Computed values

PBEsol+DMFT gives Co₄AgAl₅ intermetallic (P4/mmm) a largest lasting magnetic moment of any d shell in the paramagnetic regime of 0.224 μ_B, a largest instantaneous d-electron local moment of 1.320 μ_B and an effective mass enhancement of 1.382.
DFT (LDA) gives C₄H₆N₂Se₃ (P2₁/c) an effective mass of electrons of 2.74 m₀.
rVV10 gives C₄H₁₀NO₅Re (Pca2₁) (at p = 2 GPa) (remark: doubtful) a directionally averaged hole effective mass (harmonic mean) of 5.407 m₀.
DFT (PBEsol) gives the tungsten arsenide WAs₂ (I4/mcm) a lowest zone-center optical phonon frequency (negative if imaginary) of 99.15 cm-1.
r²SCAN+D3(BJ) gives SeO₂ (C2/c) an average Se-site bond length (4 nearest neighbors) of 1.864 Å.
DFT (r2SCAN) predicts that CaPdSn2 (Cmcm) (at 4 GPa) has a calculated electronic band gap of 0.0 eV.
DFT (r2SCAN) gives PbSiGe2 (Amm2) a D(E) averaged from about 0.2 eV below to about 0.2 eV above EF of 0.060 states/eV per atom.
DFT (r2SCAN) predicts that TiNbCo4 (F-43m) has a crystallographic density Dx of 8.598 g/cm^3, a mean nearest-neighbour distance of 2.468 Å, a cell length a of 6.626 Å and an average Ti-site bond length (16 nearest neighbors) of 2.776 Å.